{"formula": "amorphous InGaZnO4 (cooled at 3 K/ps)", "case": "O atom (bonded to 1 In, 1 Ga and 1 Zn at 1.82 to 2.01 Å), defect-free, quenched sample 8", "xc": "HSE06 on r2SCAN geometries", "remark": "such values missed their lab check; a learned potential made the glass", "NQCC C_Q for ¹⁷O [MHz]": 5.96}